DFT results

We ran DFT-HSE06 on the (11-20) surface of MgAu2ZnAl (space group P3m1) (8.9 Å film) and found that its calculated band gap is 0.00 eV. When a neutral vacant gold site (next to 3 Bi and 5 Sb) in In3Au4Sb3Bi2 (space group Cm) (simulation box of 36 atoms) is calculated with DFT-PBEsol, the density of states within about 0.4 eV of the Fermi level is 0.409 states/eV per atom. When a Ca2LaIr(100) slab (space group Pnma) (11.3 Å slab) is calculated with vdW-DF-cx, the density of states within about 0.2 eV of the Fermi level is 0.965 states/eV per atom. We ran rev-vdW-DF2 on a lanthanum dopant on an yttrium site (5-fold site) in Y4C5 (space group Pbam) (site fraction 1/16) (remark: doubtful: the cells may differ in a second way, such as a distortion that only some of them made, so their differences needn't come from the stated change) and found that its density of states within about 0.4 eV of the Fermi level is 0.334 states/eV per atom. We ran AM05 on SrCaTa2N2O4 (space group Pm) (remark: doubtful) and found that its hole mass (harmonic mean over directions) is 0.699 m_e. We ran HISS on a (110) film of Ca3SnSe4 (about 12 Å thick ({100} on the underlying cubic axes), with Zn for the outermost Ca) and found that its calculated smallest direct gap is 1.191 eV. We ran SOGGA on TiTaC2 (space group P2/m) and found that its density of states within about 0.4 eV of the Fermi level is 0.293 states/eV per atom. When a Ti6RuCu5(010) slab (space group Cmm2) (19.6 Å slab) is calculated with DFT-PBEsol, the density of states within about 0.2 eV of the Fermi level is 0.800 states/eV per atom.